Q: What does PBEsol+U give for trigonal EuAl2Ge2 (P-3m1, #164)?
A: The electronic density of states near the Fermi level (within about 0.4 eV) is 0.208 states/eV per atom, the electron spin polarization in an energy window around EF is 27.48 % and the highest spin magnetic moment among all atomic sites is 6.715 Bohr magnetons.

Task: estimate the HSE06 result for S substituting for Se (site 1 of 3) in Cd3HgSe4 (Pmn21) (1 in 16).
Answer: calculated maximum gap around the Fermi energy 1.136 eV and calculated E_gap (HOMO-LUMO) 1.136 eV